First-principles data

At the CCSD(T) at the basis limit level, the insertion reaction SnF₂ + H₃Si–F → H₃Si–SnF₂–F shows a binding energy (BE) of the intermediate complex of 36.17 kJ/mol, a barrier to insertion of 163.24 kJ/mol and a ΔEr of 86.62 kJ/mol.